DFT results

Hf3IrCu2Al3 (P-62m), external pressure of 12 GPa / r²SCAN / reflectance at 589 nm 50.35 % / refractive index at 589 nm 3.136 / imaginary refractive index (589 nm) 2.856 / refractive index at 193 nm 2.071 / imaginary refractive index (193 nm) 2.127
TaIr (Pm-3m) / AM05 / reflectance at 589 nm 45.33 % / refractive index at 589 nm 1.475 / imaginary refractive index (589 nm) 2.160 / refractive index at 193 nm 1.567 / imaginary refractive index (193 nm) 2.978
MgTiCdGa (Pmmm), (010) plane strained biaxially by -0.5% / r²SCAN / reflectance at 589 nm 48.33 % / refractive index at 589 nm 3.292 / imaginary refractive index (589 nm) 2.657 / refractive index at 193 nm 0.739 / imaginary refractive index (193 nm) 2.557
GeMg4O5 (I4/mmm) / HLE17 (remark: doubtful) / reflectance at 589 nm 13.24 %
magnesium metasilicate post-perovskite, external pressure of 3 GPa / TASK / reflectance at 589 nm 6.096 % / refractive index at 589 nm 1.656 / imaginary refractive index (589 nm) 0.000 / refractive index at 193 nm 1.758 / imaginary refractive index (193 nm) 0.000; vs experiment: MgSiO3 (clinoenstatite) at ambient pressure: refractive index = 1.66 (at 589 nm, single listed index)
MgHfNbAg (P4mm) / TM / reflectance at 589 nm 60.88 % / refractive index at 589 nm 2.475 / imaginary refractive index (589 nm) 3.637 / refractive index at 193 nm 1.226 / imaginary refractive index (193 nm) 2.012
Zr4CoPt3Ge4 (Pm) / GGA-PBEsol / reflectance at 589 nm 50.91 % / refractive index at 589 nm 3.849 / imaginary refractive index (589 nm) 2.802 / refractive index at 193 nm 1.967 / imaginary refractive index (193 nm) 2.296
TeO2F2 (P4/mmm) / rev-vdW-DF2 / reflectance at 589 nm 7.124 % / refractive index at 589 nm 1.674 / imaginary refractive index (589 nm) 0.244 / refractive index at 193 nm 2.118 / imaginary refractive index (193 nm) 0.556
W2CoNiAl4 (P4/mmm) / r²SCAN / reflectance at 589 nm 64.01 % / refractive index at 589 nm 3.439 / imaginary refractive index (589 nm) 4.304 / refractive index at 193 nm 1.919 / imaginary refractive index (193 nm) 2.032
La2MoO6 (I-42m), external pressure of 3 GPa / HSE06+BSE / reflectance at 589 nm 13.03 % / refractive index at 589 nm 2.130
HfZrLiCuSn4 (Pmm2) / GGA-PBEsol / reflectance at 589 nm 53.23 % / refractive index at 589 nm 3.561 / imaginary refractive index (589 nm) 3.107 / refractive index at 193 nm 1.015 / imaginary refractive index (193 nm) 2.618
beta-mercury sulfide (F-43m), +1.2% [110] uniaxial strain / r²SCAN / reflectance at 589 nm 26.20 % / refractive index at 589 nm 2.924 / imaginary refractive index (589 nm) 0.672 / refractive index at 193 nm 1.805 / imaginary refractive index (193 nm) 1.427; vs experiment: unstrained HgS (F-43m): refractive index = 3.37 (at 589 nm, cation coordination 4, mean if anisotropic)
Mn2IrCo2PdGa2 (P-4m2), external pressure of 4 GPa / GGA-PBEsol / reflectance at 589 nm 52.16 % / refractive index at 589 nm 3.505 / imaginary refractive index (589 nm) 3.002 / refractive index at 193 nm 1.591 / imaginary refractive index (193 nm) 1.760
CoB (cobalt monoboride) (Pnma), (100) plane strained biaxially by -0.75% / r²SCAN / reflectance at 589 nm 60.80 % / refractive index at 589 nm 3.286 / imaginary refractive index (589 nm) 3.893 / refractive index at 193 nm 2.096 / imaginary refractive index (193 nm) 1.778
MnBO3 (R-3c), on the lattice of YbBO3 / r²SCAN / reflectance at 589 nm 21.10 % / refractive index at 589 nm 1.096 / imaginary refractive index (589 nm) 1.079 / refractive index at 193 nm 1.755 / imaginary refractive index (193 nm) 0.528
Zr2MoGe2Si4 (C2), external pressure of 6 GPa / GGA-PBEsol / reflectance at 589 nm 49.30 % / imaginary refractive index (589 nm) 2.285 / refractive index at 193 nm 1.641 / imaginary refractive index (193 nm) 3.320